Calculated properties

r²SCAN+rVV10 gives silicon-doped zinc blende Al0.75Sc0.25N, 6.25% of cation sites, with vacancy compensation on 2.08% of cation sites (stress-free, one quasi-random Al32Sc12Si3N48 cell) an effective coordination number of aluminum of 4.0, an average bond length of Al of 1.903 Å, an effective coordination number of scandium of 3.9, an average bond length of Sc of 2.065 Å, an effective coordination number of silicon of 3.9 and an average bond length of Si of 1.763 Å.
r²SCAN+rVV10 gives AlN (wurtzite), In content 8.33% of cation sites ((0001) film at 0% biaxial strain, one quasi-random Al44In4N48 cell, uniform polarization reversal through the layered hexagonal structure) an average anion displacement during polarization switching, measured against the cations of 1.196 Å and an effective charge per anion over the polarisation reversal path of -2.97 e.
r²SCAN ΔSCF on r²SCAN+rVV10 geometries gives an N atom (bonded to 2 C and Si, and to Al of the surface) of intact adsorbed trimethyl(pyrrolidino)silane on amorphous Al2O3 with 7.2 OH per nm² (coverage 0.90 per nm²) (remark: not checked against measurements; one small patch, and a learned potential made the glass; the surface is metastable, as it has a lower form; a bond of the surface opens) a core-level N 1s binding-energy shift (relative to N bonded to 2 C and Si in gaseous SiMe3(NC4H8)) of 1.37 eV, an initial-state part of the N 1s shift (relative to N bonded to 2 C and Si in gaseous SiMe3(NC4H8)) of 2.45 eV and a final-state (screening) part of the N 1s shift (relative to N bonded to 2 C and Si in gaseous SiMe3(NC4H8)) of -1.08 eV.
rev-vdW-DF2//r²SCAN+rVV10 predicts that the reaction [C5H7O2]* + MoOF4 → F* + [C5H7O2]MoOF3* at a full inhibitor layer of acetylacetone (enol) (bound by Hacac → C5H7O2* + ½ H2; 3.3 per nm²) on clean Mo(110) surface (1.54 nm² cell) (remark: not checked against measurements; from a constrained structure, not a true saddle; the adsorbed precursor is ionized, so this holds only at about one per cell) has an activation barrier relative to the adsorbed state of 1.27 eV.